DFT results

RhLi2Na2O4 (C2/m, No. 12) / SevenNet-l3i5 (machine-learned potential) / lowest optical phonon at the zone centre (negative if imaginary) 157.6 cm⁻¹
FeMnYGe2 (I-4m2, No. 119) / SevenNet-l3i5 (machine-learned potential) / volume 16.6 Å³/atom
zircon-type ScPO4 (I41/amd), +0.8% uniaxial strain along [100] / PBEsol (remark: doubtful) / hole mass (harmonic mean over directions) 2.509 m_e
Mo3Co4 (I4/mmm, No. 139) / MACE-MPA-0 (machine-learned potential) / volume 12.8 Å³/atom
CuAu2Y3Mg3 (P-62m, No. 189), +2.4% biaxial strain in the (11-20) plane / BEEF-vdW / theoretical band gap 0.00 eV
Ag2SrTe2 (I4/mmm, No. 139) / HISS / bulk modulus 44 GPa
ZrAl2BaO6 (P21/c, No. 14), at 2.5 GPa / PBEsol / volume 13.3 Å³/atom
Sn3Co8Cu4Si (R-3m, No. 166), at 2 GPa / PBEsol / change in volume -0.967 %
Zr3HfSb2P2 (P3m1, No. 156), -1% biaxial strain in the (10-10) plane / HSE06 / volume 20.6 Å³/atom
Mg2Mn4Se4TeS (Cm) / PBEsol / net moment 1.67 μB/atom
C10H4N2S2 (P21/c), +1% biaxial strain in the (010) plane / DD-r²SCANH / theoretical band gap 3.76 eV
GaPtV (Cmcm, No. 63), -4.5% uniaxial strain along [010] / PBEsol / lattice constant a 4.407 Å / lattice constant b 7.197 Å / lattice constant c 5.311 Å / density 12.45 g/cm³ / mean distance to the nearest neighbour 2.511 Å / shortest distance from Pt to its first shell of neighbours 2.438 Å
AuBa (Pm-3m, No. 221) / HSE06 (remark: doubtful: it includes the strain energy of another functional's geometry) / energy relative to the Pnma structure 34.33 meV/atom
NiMnTe2O8 (P-3m1, No. 164) / HSE12s (remark: doubtful: the run may have ended in a false, metastable or unconverged electronic or spin state) / lowest optical phonon at the zone centre (negative if imaginary) 125.1 cm⁻¹
Ni9PtPd2 (P4/mmm, No. 123) / PBEsol / net moment 0.59 μB/atom
Ni3Ta2 (P4/nmm, No. 129) / EAM (force field) (remark: doubtful: it relaxed to a cell whose proportions differ from the given one's by over 8%) / elastic constant C11 122.5 GPa / elastic constant C12 149.6 GPa / elastic constant C13 115.7 GPa / elastic constant C33 163.3 GPa / elastic constant C44 64.37 GPa